Computed values

## CsRbOsCl<sub>4</sub>Br<sub>2</sub> (space group I-4m2)
PET-OMat-S (machine-learned potential) results
formation energy per atom: -1.28 eV atom⁻¹

## InAl<sub>3</sub>S<sub>4</sub> (space group P6<sub>3</sub>mc)
MACE-MPA-0+D3(BJ) (machine-learned potential) results
atomic volume: 22.6 Å³/atom

## C10H14O4Pt (space group P-1)
HSE results
computed bandgap: 3.53 eV

## B<sub>6</sub>NP<sub>5</sub> (space group Pmm2), (001) in-plane biaxial strain of +3%
GFN1-xTB (tight binding) results
atomic volume: 11.3 Å³/atom

## SrIn<sub>2</sub>As<sub>2</sub> (space group R-3m)
r2SCAN+rVV10 results
remark: doubtful: it includes the strain energy of another functional's geometry
formation energy per atom: -0.79 eV atom⁻¹

## Fe<sub>6</sub>GaTl (space group P4/mmm), (001) in-plane biaxial strain of -0.75%
GGA-PBEsol results
magnetization M: 1.75 μB per atom

## C12H30I4N2 (space group C2/m), at 3 GPa
GGA-PBEsol results
remark: doubtful: the cell isn't fully relaxed
orientationally averaged effective hole mass (harmonic average): 3.229 mₑ

## Cs<sub>3</sub>NaO<sub>8</sub> (space group C2/m)
r²SCAN results
remark: without LO-TO splitting
maximum zone-center phonon frequency (no LO-TO splitting): 1222 cm-1

## Sr2Pd3CuBi4 (space group P-4m2)
MS-B86bl results
electronic density of states near the Fermi level (within about 0.2 eV): 0.432 states/eV per atom

## Ca<sub>5</sub>P<sub>8</sub> (space group C2/m), (001) in-plane biaxial strain of +1%
DFT-LDA results
computed bandgap: 1.06 eV

## Pt<sub>2</sub>P (space group P4/mmm)
HSE12s results
electronic density of states near the Fermi level (within about 0.4 eV): 0.302 states/eV per atom

## PbInN (space group P4/nmm)
MVS results
computed bandgap: 0.00 eV

## LaFBr<sub>2</sub> (space group P6<sub>3</sub>/mmc), in the unit cell of LaFI<sub>2</sub>
HSE06+D3 results
computed E<sub>g</sub>^dir: 5.433 eV

## Ti5SSe5Te4 (space group P3m1), on the lattice of Hf5SSe5Te4
HSE06+D3(BJ) results
computed bandgap: 0.00 eV

## As<sub>5</sub>P, 2D sheet, both in-plane lattice constants changed by +1.5%
MACE-MPA-0 (machine-learned potential) results
remark: without LO-TO splitting
maximum zone-center phonon frequency (no LO-TO splitting): 289 cm-1

## cubic BaTiO<sub>3</sub>
DFT-LDA results
remark: doubtful
orientationally averaged effective hole mass (harmonic average): 1.118 mₑ

## Pd<sub>7</sub>Ge<sub>2</sub>Si<sub>2</sub> (space group P3m1)
PET-MAD-S 1.6 (machine-learned potential) results
atomic volume: 15.9 Å³/atom

## Zr<sub>3</sub>Ga<sub>3</sub>Al<sub>2</sub> (space group Pmmm), (100) in-plane biaxial strain of +0.75%
GGA-PBEsol results
atomic volume: 17.9 Å³/atom

## Sr<sub>2</sub>La<sub>2</sub>CuAgO<sub>8</sub> (space group Amm2)
GGA-PBEsol results
electronic density of states near the Fermi level (within about 0.4 eV): 0.231 states/eV per atom

## CSe<sub>2</sub> (space group Cmce), P = 2 GPa
RPA@r2SCAN results
enthalpy difference with respect to the P42/mnm structure: -28.95 meV/atom

## Sn<sub>2</sub>Pb<sub>2</sub>SSe<sub>3</sub> (space group P3m1), P = 1.5 GPa
TASK results
orientationally averaged effective hole mass (harmonic average): 0.309 mₑ

## FeMg<sub>5</sub>Cd (space group Ama2)
GAM results
remark: not the ground state
magnetization M: 0.32 μB per atom

## TaNbPt<sub>14</sub> (space group P-1)
GGA-PBEsol results
formation energy per atom: -0.41 eV atom⁻¹

## Zn<sub>3</sub>Hg<sub>3</sub>Se<sub>5</sub>Te (space group P3m1)
MACE-MPA-0 (machine-learned potential) results
lowest Γ-point phonon frequency excluding acoustic modes (imaginary reported as negative): 17.40 cm-1